Simulation summary

MgTe in #166, -3% axial strain along [11-20] at fixed cross-section / CAM-B3LYP / computed band gap: 5.4 eV; vs experiment: unstrained MgTe (phase not stated): band gap = 3.5 eV (approximate value)
HgCdMg2SSe3 in #38 / GW (G₀W₀@r2SCAN) / computed band gap: 2.1 eV
CdCa2SeO6 in #146, in the Ca2CdTeO6 lattice / PBEsol / static dielectric constant κ: 19
Li4MgZn3As4 in P-43m / PBEsol / effective mass of electrons: 0.07 m0
RhMnCaP2 in #119 / HSE06 / volume per atom: 15 A^3/atom
Ag2MgGeSe4 in #82 / LDA / ΔHf: -0.4 eV per atom
PbCd3Se2Te2 in Cm / HSE06 / computed band gap: 0.0 eV
Ra2LaSbO6 in R-3, -0.75% uniaxial strain along [11-20] / r2SCAN / wavenumber of the lowest-lying optical phonon at the Brillouin zone centre (negative if imaginary): 29.01 1/cm / mean clamped-ion dielectric constant: 4.064 / long-wavelength refractive index n∞ averaged over polarisation directions: 2.016
Ag2ScSn in P4/mmm / r2SCAN / volume per atom: 20 A^3/atom
SnVTa in #74 / PBEsol / volume per atom: 17 A^3/atom
SnMnRb2S4 in #121 / MACE-MPA-0 (machine-learned potential) / volume per atom: 28 A^3/atom
WTa2N3 in #38 / LAK (remark: doubtful: it includes the strain energy of another functional's geometry) / ΔHf: -0.8 eV per atom